First-principles data

A Hf atom (bonded to 12 C) of intact adsorbed HfCp2Me2 on hydroxylated monoclinic HfO2(-111) surface (2.3 terminal OH/nm², 2.3 bridging OH/nm²) (coverage 0.76 per nm²) was studied in PBEsol ΔSCF on r²SCAN+rVV10 geometries (remark: its lab check passed, but had no case like this; less sure for a transition metal in a compound), where its binding energy offset of the hafnium 4f7/2 photoemission peak from the substrate's own peak equals -0.20 eV.